DFT results

Sr3(BO3)2 (Pnnm) by r2SCAN → wavenumber of the most intense infrared band 1233 cm-1, integrated IR intensity (strongest peak) 2416 km/mol, total IR intensity 7356 km/mol, frequency of the highest polar LO mode 1342 cm-1
Ge₃Te₂Se (P3m1) by r2SCAN+rVV10 and r2SCAN → wavenumber of the most intense infrared band 95 cm-1, integrated IR intensity (strongest peak) 3898 km/mol, total IR intensity 4668 km/mol, frequency of the highest polar LO mode 193 cm-1
MgCaSr₂Se₄ (P2/m) by r2SCAN+rVV10 and r2SCAN → wavenumber of the most intense infrared band 137 cm-1, integrated IR intensity (strongest peak) 425 km/mol, total IR intensity 2336 km/mol, frequency of the highest polar LO mode 272 cm-1
CoTi2O5 (Cmcm) by r2SCAN+U and HSE06 → wavenumber of the most intense infrared band 390 cm-1, integrated IR intensity (strongest peak) 2781 km/mol, total IR intensity 11407 km/mol, frequency of the highest polar LO mode 878 cm-1